| crystal | symmetry | functional | result |
|---|---|---|---|
| Cu2O2S | I-4 | r2SCAN+D4 | net magnetization 0.00 μB per atom |
| Tl2In2V2O7 | P-3m1 | r2SCAN+rVV10 | net magnetization 0.00 μB per atom |
| Mg2Ga2Al | I4/mmm | r2SCAN | solar absorption efficiency of a flat surface 14 %; −ε′/ε″ (250 nm) 4.89; reflectance R at λ = 250 nm 88 %; visible light transmittance of a film 10 nm thick 10 %; reflectance difference between polarizations at 250 nm 4 points |
| AgKO4Sc2 | P-3m1 | r2SCAN+rVV10 | computed E_gap 3.25 eV |
| Cu2RbTe2 | I4/mmm | PBEsol | volume per atom 25.9 Å³ per atom |
| PtSSr | Pnma | r2SCAN+rVV10 | volume per atom 23.2 Å³ per atom |
| ClH | P2_13 | r2SCAN+D4 | Cl EFG V_zz 30.57 10²¹ V/m²; η_Q(Cl) 0.00; ν_NQR(³⁵Cl) 30.20 MHz; ³⁵Cl nuclear quadrupole coupling constant 60.40 MHz |
| GaGeK | P6_3/mmc | PBE | ΔH_f -0.22 eV per atom |